compound; space group; method; result
K₂ThAs₂O₈; P2₁/c, #14; r2SCAN; "number of electrons in occupied 4s states per As atom 0.5; centre of gravity of the occupied As 4s states with respect to the top of the valence band -7.43 eV; number of electrons in occupied 4p states per As atom 1.2; centre of gravity of the occupied As 4p states with respect to the top of the valence band -4.02 eV; number of electrons in occupied 2p states per O atom 4.9; centre of gravity of the occupied O 2p states with respect to the top of the valence band -1.68 eV"
PtSr₆As₂N; P2₁/c, #14; r2SCAN+rVV10; "number of electrons in occupied 5d states per Pt atom 9.6; centre of gravity of the occupied Pt 5d states with respect to the top of the valence band -3.01 eV; number of electrons in occupied 4s states per As atom 1.8; centre of gravity of the occupied As 4s states with respect to the top of the valence band -10.34 eV; number of electrons in occupied 4p states per As atom 4.8; centre of gravity of the occupied As 4p states with respect to the top of the valence band -2.23 eV"
NbMg₂BO₆; Pnma, #62; r2SCAN; "number of electrons in occupied 4d states per Nb atom 2.5; centre of gravity of the occupied Nb 4d states with respect to the top of the valence band -3.30 eV; number of electrons in occupied 2p states per B atom 1.0; centre of gravity of the occupied B 2p states with respect to the top of the valence band -4.65 eV; number of electrons in occupied 2p states per O atom 5.1; centre of gravity of the occupied O 2p states with respect to the top of the valence band -2.26 eV"
SnCuSeF; P4/nmm, #129; r2SCAN; "number of electrons in occupied 3d states per Cu atom 9.8; centre of gravity of the occupied Cu 3d states with respect to the top of the valence band -2.29 eV; number of electrons in occupied 5s states per Sn atom 1.9; centre of gravity of the occupied Sn 5s states with respect to the top of the valence band -6.03 eV; number of electrons in occupied 5p states per Sn atom 1.0; centre of gravity of the occupied Sn 5p states with respect to the top of the valence band -5.05 eV"
In₃Tl₂NaI₆; C2/m, #12; r2SCAN+rVV10; "number of electrons in occupied 5p states per I atom 5.3; centre of gravity of the occupied I 5p states with respect to the top of the valence band -2.06 eV"
Rb₂CsAsBr₆; P2₁/c, #14; r2SCAN+rVV10; "number of electrons in occupied 4p states per As atom 2.3; number of electrons in occupied 4p states per Br atom 5.5; centre of gravity of the occupied Br 4p states with respect to the top of the valence band -1.29 eV"
NbNaO₂F₂; P2₁/c, #14; r2SCAN; "number of electrons in occupied 4d states per Nb atom 2.4; centre of gravity of the occupied Nb 4d states with respect to the top of the valence band -3.35 eV; number of electrons in occupied 2p states per O atom 4.8; centre of gravity of the occupied O 2p states with respect to the top of the valence band -1.72 eV; number of electrons in occupied 2p states per F atom 5.6; centre of gravity of the occupied F 2p states with respect to the top of the valence band -2.72 eV"
NiRh4ZnGa2; P4/mmm; r2SCAN; "number of electrons in occupied 3d states per Ni atom 8.6; occupied Ni 3d band center relative to the Fermi level -2.49 eV; number of electrons in occupied 4d states per Rh atom 8.5; occupied Rh 4d band center relative to the Fermi level -2.67 eV; number of electrons in occupied 3d states per Zn atom 10; occupied Zn 3d band center relative to the Fermi level -7.25 eV"
GaCoLa₂C; P4/mmm, #123; r2SCAN; "number of electrons in occupied 5d states per La atom 2.1; occupied La 5d band center relative to the Fermi level -2.23 eV; number of electrons in occupied 4f states per La atom 0.2; occupied La 4f band center relative to the Fermi level -1.42 eV; number of electrons in occupied 3d states per Co atom 7.6; occupied Co 3d band center relative to the Fermi level -2.45 eV"
CuPt₃Ca₂As₄; P-4m2, #115; r2SCAN; "number of electrons in occupied 4p states per As atom 3.8; occupied As 4p band center relative to the Fermi level -4.21 eV"
PuLiK₂Cl₅; Cmc2₁, #36; r2SCAN+U; "number of electrons in occupied 3p states per Cl atom 5.6; centre of gravity of the occupied Cl 3p states with respect to the top of the valence band -5.65 eV"
NiTlNaCl₆; P-31c, #163; r2SCAN+U+rVV10; "number of electrons in occupied 6s states per Tl atom 1.0; centre of gravity of the occupied Tl 6s states with respect to the top of the valence band -5.82 eV; number of electrons in occupied 6p states per Tl atom 1.3; number of electrons in occupied 3d states per Ni atom 8.3; centre of gravity of the occupied Ni 3d states with respect to the top of the valence band -2.77 eV; number of electrons in occupied 3p states per Cl atom 5.5"
SnCu₆O₈; Fm-3m, #225; r2SCAN+U; "number of electrons in occupied 2p states per O atom 5.1; centre of gravity of the occupied O 2p states with respect to the top of the valence band -3.93 eV"
Cu₂NaK₃P₂; Pm, #6; r2SCAN; "number of electrons in occupied 3p states per K atom 6.0; centre of gravity of the occupied K 3p states with respect to the top of the valence band -14.81 eV; number of electrons in occupied 3d states per Cu atom 9.8; centre of gravity of the occupied Cu 3d states with respect to the top of the valence band -2.23 eV; number of electrons in occupied 3p states per P atom 4.6; centre of gravity of the occupied P 3p states with respect to the top of the valence band -1.78 eV"
C₁₆H₁₆Cl₂GaNO₃; P-1, #2; r2SCAN+rVV10; "number of electrons in occupied 4p states per Ga atom 0.9; centre of gravity of the occupied Ga 4p states with respect to the top of the valence band -4.83 eV; number of electrons in occupied 2p states per C atom 2.7; centre of gravity of the occupied C 2p states with respect to the top of the valence band -5.38 eV; number of electrons in occupied 2p states per O atom 4.5; centre of gravity of the occupied O 2p states with respect to the top of the valence band -4.67 eV"
Pd₅CaGe₂; Immm, #71; r2SCAN; "number of electrons in occupied 4d states per Pd atom 9.3; occupied Pd 4d band center relative to the Fermi level -3.23 eV; number of electrons in occupied 4s states per Ge atom 1.5; occupied Ge 4s band center relative to the Fermi level -9.17 eV; number of electrons in occupied 4p states per Ge atom 2.9; occupied Ge 4p band center relative to the Fermi level -3.96 eV"
Ba2Mg4Ge3Si; P-4m2; r2SCAN; "number of electrons in occupied 3p states per Si atom 3.6; occupied Si 3p band center relative to the Fermi level -2.03 eV"
BaAg5; F-43m; r2SCAN; "number of electrons in occupied 5p states per Ba atom 6.0; occupied Ba 5p band center relative to the Fermi level -13.88 eV; number of electrons in occupied 4d states per Ag atom 9.9; occupied Ag 4d band center relative to the Fermi level -4.98 eV"
GaFe₈Hf₃; R3m, #160; r2SCAN; "number of electrons in occupied 4p states per Ga atom 2.6; occupied Ga 4p band center relative to the Fermi level -3.44 eV"
PaRb₂Br₄Cl₂; C2/m, #12; r2SCAN+rVV10; "number of electrons in occupied 4p states per Rb atom 6.0; centre of gravity of the occupied Rb 4p states with respect to the top of the valence band -11.58 eV; number of electrons in occupied 6d states per Pa atom 2.3; number of electrons in occupied 5f states per Pa atom 1.8; centre of gravity of the occupied Pa 5f states with respect to the top of the valence band -1.44 eV; number of electrons in occupied 4p states per Br atom 5.4"
Y4Co; Fdd2; r2SCAN; "number of electrons in occupied 4d states per Y atom 2.0; occupied Y 4d band center relative to the Fermi level -1.38 eV; number of electrons in occupied 3d states per Co atom 8.0; occupied Co 3d band center relative to the Fermi level -1.89 eV"
In₂Pd₃RhLa₂; P3m1, #156; r2SCAN; "number of electrons in occupied 4d states per Pd atom 9.3; occupied Pd 4d band center relative to the Fermi level -3.11 eV; number of electrons in occupied 5s states per In atom 1.2; occupied In 5s band center relative to the Fermi level -5.99 eV; number of electrons in occupied 5p states per In atom 2.0; occupied In 5p band center relative to the Fermi level -2.66 eV"
V₂AlSr₃O₉; P-3m1, #164; r2SCAN+U; "number of electrons in occupied 3p states per Al atom 0.6; occupied Al 3p band center relative to the Fermi level -5.76 eV; number of electrons in occupied 3d states per V atom 2.9; occupied V 3d band center relative to the Fermi level -4.85 eV; number of electrons in occupied 2p states per O atom 5.1; occupied O 2p band center relative to the Fermi level -4.03 eV"
K₂B₂Se₃O₁₀; Pnma, #62; r2SCAN; "number of electrons in occupied 2p states per O atom 4.9; centre of gravity of the occupied O 2p states with respect to the top of the valence band -2.70 eV"